Calculated properties

Sn₄Cu₄Ca₃(1 2 1) (Immm, #71) / r2SCAN / electron work function: 3.86 eV
L12 Pt₃Sc(2 2 1) / r²SCAN+rVV10 / electron work function: 4.60 eV